Task: estimate the DFT-HSE06 result for Ti at the Mg position neighboring F at the O position in rock-salt MgO (charge 0, spin 3/2, about Cs symmetry, nucleus: O with 5 Mg at 2.05 to 2.11 Å and 1 Ti at 2.23 Å, 2.23 Å from the atom with the most spin).
Answer: net p spin on the atom (in its PAW sphere) 0.007 electrons